| formula | symmetry | case | method | remark | result |
|---|---|---|---|---|---|
| Ni$_{2}$Si$_{2}$Zr | I4/mmm | substitutional silver on the nickel site (Ag$_{Ni}$), substitution level 1/10 | HSE06 | - | average DOS within approximately ±0.4 eV of the Fermi level 0.356 states/eV per atom |
| Ba$_{6}$CaMg | I4/mmm | - | r2SCAN | doubtful: it relaxed to a cell whose proportions differ from the given one's by over 8% | elastic stiffness coefficient c$_{33}$ 10.33 GPa; elastic stiffness coefficient c$_{44}$ 9.07 GPa; ν (Hill average) 0.274; longitudinal acoustic velocity (polycrystalline average) 2.219 km s⁻¹; S-wave velocity of the polycrystalline material 1.238 km s⁻¹; Debye temperature from elastic constants 106.4 K |
| KCrS2 | P-3m1 | (11-20) surface, 3.6 Å film | PBEsol | - | largest local spin magnetic moment μ$_{spin}$ 2.630 Bohr magnetons |
| Cu$_{2}$LuSi$_{2}$ | I4/mmm | - | PBEsol | - | enthalpy of formation -0.6 eV/atom |
| NbO$_{4}$V | I4$_{1}$/a | - | HSE06 | - | net magnetization 0.3 μ_B/atom |
| Ti2VGe2 | P4/mbm | (101) surface, 9.3 Å film | PBEsol | - | WF 4.1 eV |
| MnAsSe4 | C2/m | - | rVV10 | - | net magnetization 0.4 μ_B/atom |
| Mo$_{3}$TaTi$_{2}$ | P3m1 | neutral titanium-on-tantalum antisite (Ti$_{Ta}$), cell size N$_{atoms}$ = 36 | r2SCAN | - | mean outward displacement of first-shell atoms from the defect site -0.005 Å; largest atomic shift in the host crystal 0.017 Å |